DFT results

Ca₂LaTaO₆ (C2/m) by PBEsol => bulk modulus 139 GPa